Within r2SCAN, SrNi6In6 [Immm, No. 71] is found to have a reflectivity for light of wavelength 450 nm of 49 %, a reflectivity for light of wavelength 550 nm of 50 %, a reflectivity for light of wavelength 633 nm of 56 % and a reflectivity for light of wavelength 650 nm of 57 %.
SrAg2Au3 [P6/mmm] was studied in r2SCAN, where its reflectivity for light of wavelength 450 nm equals 40 %, its reflectivity for light of wavelength 550 nm equals 74 %, its reflectivity for light of wavelength 633 nm equals 79 % and its reflectivity for light of wavelength 650 nm equals 80 %.
Within r2SCAN, CuTiS3 [Pnma, No. 62] is found to have a reflectivity for light of wavelength 450 nm of 40 %, a reflectivity for light of wavelength 550 nm of 38 %, a reflectivity for light of wavelength 633 nm of 34 % and a reflectivity for light of wavelength 650 nm of 33 %.
Bi2AsP [R3m, No. 160] was studied in r²SCAN+rVV10, where its reflectivity for light of wavelength 450 nm equals 59 %, its reflectivity for light of wavelength 550 nm equals 54 %, its reflectivity for light of wavelength 633 nm equals 48 % and its reflectivity for light of wavelength 650 nm equals 48 %.
Within r2SCAN, NbVPd2 [P4/mmm, No. 123] is found to have a reflectivity for light of wavelength 450 nm of 53 %, a reflectivity for light of wavelength 550 nm of 61 %, a reflectivity for light of wavelength 633 nm of 63 % and a reflectivity for light of wavelength 650 nm of 63 %.
Pd3Bi2Se [C2/c] was studied in r2SCAN, where its reflectivity for light of wavelength 450 nm equals 61 %, its reflectivity for light of wavelength 550 nm equals 64 %, its reflectivity for light of wavelength 633 nm equals 66 % and its reflectivity for light of wavelength 650 nm equals 66 %.
Within r2SCAN, Cu2Sb-type MnFeAs is found to have a reflectivity for light of wavelength 450 nm of 46 %, a reflectivity for light of wavelength 550 nm of 51 %, a reflectivity for light of wavelength 633 nm of 53 % and a reflectivity for light of wavelength 650 nm of 53 %.
Within r2SCAN, ZrCuZnSn [Pmmm, No. 47] is found to have a reflectivity for light of wavelength 450 nm of 49 %, a reflectivity for light of wavelength 550 nm of 50 %, a reflectivity for light of wavelength 633 nm of 45 % and a reflectivity for light of wavelength 650 nm of 45 %.
Within r2SCAN, BaSrAu4 [P6/mmm, No. 191] is found to have a reflectivity for light of wavelength 450 nm of 38 %, a reflectivity for light of wavelength 550 nm of 47 %, a reflectivity for light of wavelength 633 nm of 45 % and a reflectivity for light of wavelength 650 nm of 44 %.
LaCuAl6 [P4/mmm, No. 123] was studied in r2SCAN, where its reflectivity for light of wavelength 450 nm equals 63 %, its reflectivity for light of wavelength 550 nm equals 58 %, its reflectivity for light of wavelength 633 nm equals 57 % and its reflectivity for light of wavelength 650 nm equals 57 %.
Within r²SCAN+rVV10, SrCa2SnN [P4/mmm] is found to have a reflectivity for light of wavelength 450 nm of 26 %, a reflectivity for light of wavelength 550 nm of 18 %, a reflectivity for light of wavelength 633 nm of 14 % and a reflectivity for light of wavelength 650 nm of 18 %.
YAg3Ga3 [P2_1/m, No. 11] was studied in r2SCAN, where its reflectivity for light of wavelength 450 nm equals 64 %, its reflectivity for light of wavelength 550 nm equals 65 %, its reflectivity for light of wavelength 633 nm equals 64 % and its reflectivity for light of wavelength 650 nm equals 63 %.
Within r2SCAN, CaAu2Zn4 [P42/mnm] is found to have a reflectivity for light of wavelength 450 nm of 64 %, a reflectivity for light of wavelength 550 nm of 64 %, a reflectivity for light of wavelength 633 nm of 67 % and a reflectivity for light of wavelength 650 nm of 67 %.
Cu3Au2Be2 [C2/m, No. 12] was studied in r2SCAN, where its reflectivity for light of wavelength 450 nm equals 56 %, its reflectivity for light of wavelength 550 nm equals 69 %, its reflectivity for light of wavelength 633 nm equals 75 % and its reflectivity for light of wavelength 650 nm equals 75 %.
Within r2SCAN, Sc3IrGa5 [P-62m, No. 189] is found to have a reflectivity for light of wavelength 450 nm of 50 %, a reflectivity for light of wavelength 550 nm of 55 %, a reflectivity for light of wavelength 633 nm of 49 % and a reflectivity for light of wavelength 650 nm of 49 %.
Within r2SCAN, Sr2AuSn6 [Amm2] is found to have a reflectivity for light of wavelength 450 nm of 54 %, a reflectivity for light of wavelength 550 nm of 60 %, a reflectivity for light of wavelength 633 nm of 64 % and a reflectivity for light of wavelength 650 nm of 64 %.
YSc3Pt4 [P4/mmm, No. 123] was studied in r2SCAN, where its reflectivity for light of wavelength 450 nm equals 22 %, its reflectivity for light of wavelength 550 nm equals 54 %, its reflectivity for light of wavelength 633 nm equals 59 % and its reflectivity for light of wavelength 650 nm equals 60 %.
Y3Rh2Sn4 [C2/m] was studied in r2SCAN, where its reflectivity for light of wavelength 450 nm equals 45 %, its reflectivity for light of wavelength 550 nm equals 47 %, its reflectivity for light of wavelength 633 nm equals 50 % and its reflectivity for light of wavelength 650 nm equals 50 %.
NbIr2Te6 [C2/m, No. 12] was studied in r²SCAN+rVV10, where its reflectivity for light of wavelength 450 nm equals 45 %, its reflectivity for light of wavelength 550 nm equals 44 %, its reflectivity for light of wavelength 633 nm equals 45 % and its reflectivity for light of wavelength 650 nm equals 45 %.
Within r2SCAN, CaPd2P [Pnma, No. 62] is found to have a reflectivity for light of wavelength 450 nm of 43 %, a reflectivity for light of wavelength 550 nm of 42 %, a reflectivity for light of wavelength 633 nm of 46 % and a reflectivity for light of wavelength 650 nm of 45 %.
Within r2SCAN, HfZr2IrAg2Al3 [Amm2] is found to have a reflectivity for light of wavelength 450 nm of 48 %, a reflectivity for light of wavelength 550 nm of 46 %, a reflectivity for light of wavelength 633 nm of 48 % and a reflectivity for light of wavelength 650 nm of 50 %.
Ba4Cd3Tl [I4/mmm, No. 139] was studied in r2SCAN, where its reflectivity for light of wavelength 450 nm equals 63 %, its reflectivity for light of wavelength 550 nm equals 62 %, its reflectivity for light of wavelength 633 nm equals 60 % and its reflectivity for light of wavelength 650 nm equals 59 %.
BaPdScSe3 [P2_1/m, No. 11] was studied in r²SCAN+rVV10, where its reflectivity for light of wavelength 450 nm equals 32 %, its reflectivity for light of wavelength 550 nm equals 29 %, its reflectivity for light of wavelength 633 nm equals 25 % and its reflectivity for light of wavelength 650 nm equals 24 %.
Within r2SCAN, SrRuPdSn2 [P4/nmm, No. 129] is found to have a reflectivity for light of wavelength 450 nm of 45 %, a reflectivity for light of wavelength 550 nm of 55 %, a reflectivity for light of wavelength 633 nm of 60 % and a reflectivity for light of wavelength 650 nm of 60 %.
SrIr6SiAs3 [P-6m2] was studied in r2SCAN, where its reflectivity for light of wavelength 450 nm equals 49 %, its reflectivity for light of wavelength 550 nm equals 51 %, its reflectivity for light of wavelength 633 nm equals 47 % and its reflectivity for light of wavelength 650 nm equals 47 %.
face-centered cubic Li was studied in r2SCAN, where its reflectivity for light of wavelength 450 nm equals 96 %, its reflectivity for light of wavelength 550 nm equals 97 %, its reflectivity for light of wavelength 633 nm equals 97 % and its reflectivity for light of wavelength 650 nm equals 97 %.
Sc2NiAl4Si2 [I4/mmm] was studied in r2SCAN, where its reflectivity for light of wavelength 450 nm equals 51 %, its reflectivity for light of wavelength 550 nm equals 48 %, its reflectivity for light of wavelength 633 nm equals 48 % and its reflectivity for light of wavelength 650 nm equals 49 %.
Sc4ON3 [Pm-3m, No. 221] was studied in r2SCAN, where its reflectivity for light of wavelength 450 nm equals 19 %, its reflectivity for light of wavelength 550 nm equals 8 %, its reflectivity for light of wavelength 633 nm equals 2 % and its reflectivity for light of wavelength 650 nm equals 3 %.
Within r2SCAN, HfZr2InB [P4/mmm] is found to have a reflectivity for light of wavelength 450 nm of 63 %, a reflectivity for light of wavelength 550 nm of 49 %, a reflectivity for light of wavelength 633 nm of 48 % and a reflectivity for light of wavelength 650 nm of 48 %.
Within r2SCAN, BaRu2P2 [I4/mmm, No. 139] is found to have a reflectivity for light of wavelength 450 nm of 39 %, a reflectivity for light of wavelength 550 nm of 40 %, a reflectivity for light of wavelength 633 nm of 48 % and a reflectivity for light of wavelength 650 nm of 49 %.
Within r2SCAN, LaRh12B6 [R-3m, No. 166] is found to have a reflectivity for light of wavelength 450 nm of 56 %, a reflectivity for light of wavelength 550 nm of 57 %, a reflectivity for light of wavelength 633 nm of 59 % and a reflectivity for light of wavelength 650 nm of 59 %.
BaSrZnGa [F-43m] was studied in r2SCAN, where its reflectivity for light of wavelength 450 nm equals 66 %, its reflectivity for light of wavelength 550 nm equals 65 %, its reflectivity for light of wavelength 633 nm equals 61 % and its reflectivity for light of wavelength 650 nm equals 61 %.